Computed values

Q: What does r²SCAN give for Ba1 O4 Pd1 Sr1 (#107)?
A: The ħω_p is 1.69 eV, the root-mean-square Fermi velocity is 2.31 ×10⁵ m/s, the λ × ρ0 is 59.9 ×10⁻¹⁶ Ω m², the lowest free-carrier plasma energy is 0.20 eV, the Drude plasma energy (maximum over directions) is 2.07 eV and the electrical resistivity times electron mean free path (ρ·λ) for transport along the best axis is 40.7 ×10⁻¹⁶ Ω m².

Q: What does r2SCAN+rVV10 give for Ce1 Na3 Pa2 Se6 (#12)?
A: The Fermi-level density of states g(EF) in the presence of SOC is 0.38 per eV per atom.

Q: What does r2SCAN+rVV10 give for Cu1 P15 (#2)?
A: The in-plane electron effective mass is 1.0 mₑ, the density-of-states mass of conduction electrons is 2.8 mₑ, the NC (300 K) is 1.2e+20 cm^-3, the energy offset of the second conduction band from the first is 0.00 eV, the hole effective mass mp* is 1.2 mₑ and the hole eff. mass (in-plane) is 0.98 mₑ.

Q: What does r2SCAN+rVV10 give for Ba2GaSnS5 (Cmc21)?
A: The shear modulus G is 19.3 GPa, the E is 50.9 GPa, the Poisson ratio is 0.32, the D_calc is 4.49 g/cm^3, the bulk modulus (K) is 46.1 GPa and the universal elastic anisotropy (AU) is 2.0.

Task: estimate the r²SCAN result for YIr3Ge2 (P6/mmm).
Answer: ε2^inter(3 eV) 9.0 and ε2^inter(5 eV) 6.5

Task: estimate the r²SCAN result for Ag6 F12 Pt1 (#148).
Answer: DOS at EF 0.39 per eV per atom

Task: estimate the r²SCAN result for LaFeRuGe2 (I-4m2).
Answer: ρλ product along the least favorable axis 30.4 ×10⁻¹⁶ Ω m²

Q: What does HSE give for In2 P2 Yb1 (#166)?
A: The theoretical VBM–CBM gap is 0.55 eV.